First-principles data

Formula	Case	Method	Remark	Result
the third intermediate in the aqueous cleavage of the Si-Si bond of Si(OH)3-SiF3 (a cluster model of silicon) by OH⁻	3 further explicit waters, etchant at 1 mol/L, associative path; at this point: with the bond broken and a new group on the center	B3LYP-D4/C-PCM	-	interatomic distance r(Si-Si) for the bond to the departing group 4.377 Å
Si diffusion along the Σ13 (31-40)[0001] symmetric tilt grain boundary in hcp Ru	-	RPBE	the same calculation in r2SCAN missed its lab check	activation energy for migration of the Si–vacancy pair on Ru sites along [0001] 1.46 eV; activation energy for migration of the Si–vacancy pair on Ru sites along [5-720] 2.37 eV; migration energy of the Si interstitial or interstitialcy along [0001] 1.54 eV; migration energy of the Si interstitial or interstitialcy along [5-720] 2.00 eV
amorphous phase of In-Ga-Zn-O with 1:2:1 cation stoichiometry	O atom (bonded to 2 In and 1 Ga at 1.90 to 2.17 Å), pristine, quenched model 7	r2SCAN with semicore states	such values missed their lab check; a learned potential made the glass	C_Q(¹⁷O) 4.98 MHz
the aqueous cleavage of the Si-O bond of Si(CH2OH)(OH)2-OSiH3 (a cluster model of a low-k film or a silane's monolayer) by OH⁻	3 further explicit waters, etchant at 1 mol/L, associative path	PBE0-D3(BJ)/SMD//B3LYP-D4	this method missed its lab check	Gibbs free energy barrier at 25 °C (largest rise from the reactants or any preceding minimum) 52.7 kJ mol⁻¹; log10(k_Eyring/s⁻¹) per bond at 25 °C with 1 mol/L etchant 3.6
clean α-Al₂O₃(0001) surface	ordered monolayer of the carboxylic acid C7HF5O2 (R-COOH → RCOO* + H*, R = pentafluorophenyl, H* on a surface anion), molecules packed at 3.41 per nm², 2 to a cell	optB88-vdW on rev-vdW-DF2 geometries	not checked against measurements	ΔE_rxn per molecule (vs uncoated surface + gas, negative if favourable) -3.08 eV
SiH₂CH₃ on Si-terminated C54 TiSi₂(111) with preadsorbed C₆H₆ (1.7 nm⁻²)	supercell area of 1.82 nm²	optB88-vdW//rev-vdW-DF2	the same calculation in rev-vdW-DF2 missed its lab check on clean surfaces	formation energy taking CH₄(g), SiH₄(g) and H₂(g) as reference states -0.31 eV
reaction Rh(CH2CHCHCH2)(Cp)* → Rh(cyclo[CCHCHCHCH])(CH2CHCHCH2)* + H* on Rh(111) precovered with 12.7 H per nm²	supercell area of 1.57 nm²	rev-vdW-DF2	this method missed its lab check on clean surfaces' barriers; the barrier may be too high, as the path starts above the reactants' lowest state	transition-state energy relative to the gas-phase reactant -0.47 eV; ΔE_TS relative to the clean surface (gas-phase reference for both) 1.82 eV
scandium and phosphorus co-doped Hf₀.₅Zr₀.₅O₂, antipolar orthorhombic phase (Pbca), at 9.38% and 9.38% of cation sites, respectively	unstressed, disorder represented by a single Hf₁₃Zr₁₃Sc₃P₃O₆₄ quasirandom cell	r2SCAN+rVV10	-	ECN of P 4.2; average bond distance of P to its bonded neighbors 1.592 Å; ECN of O 2.9; average bond distance of O to its bonded neighbors 2.019 Å
N dangling bond backed by three Al, with the N replaced by Se, near the Al₂O₃/Al₀.₂₅Ga₀.₇₅N(0001) interface	depth 1.3 Å in the Al₀.₂₅Ga₀.₇₅N, N-polar (000-1) face against Al₂O₃, interface 2	HSE06	one site in one model; a metastable level; the carrier is trapped on other atoms nearby; this method missed its lab check	thermodynamic charge transition level ε(+1/0) referenced to the Al₀.₂₅Ga₀.₇₅N valence band maximum 0.62 eV
bare β-Si3N4(0001)	reaction SiH(NMe2)3 → SiH(NMe2)2* + NMe2* (dissociative adsorption), cell area 1.50 nm²	r2SCAN+rVV10	so low a frequency is only rough	lower bound on the imaginary frequency of the transition state 94 cm-1
SiH₂Cl₂ adsorbed on the Co/Si-terminated (100) surface of CoSi precovered with 0.6 iPr-dad per nm²	1.56 nm² cell, iPr-dad: 1,4-diisopropyl-1,4-diazabutadiene	optB88-vdW//rev-vdW-DF2	the same calculation in rev-vdW-DF2 missed its lab check on clean surfaces; an adsorbed state may be short-lived	surface binding energy of the adsorbate, E_b (negative if bound) -1.90 eV
hydroxylated monoclinic ZrO₂(001), with 7.5 bridging OH per nm², after replacing 1.9 OH per nm² by F	1.07 nm² supercell	r2SCAN+rVV10	-	highest occupied state of the slab's upper half relative to the vacuum level -7.41 eV; LUMO level of the upper half of the slab relative to vacuum -3.00 eV